{"compound": "LiSr2PO", "space_group": "P4/mmm", "method": "SCAN", "cell volume per atom [Å³/atom]": 20}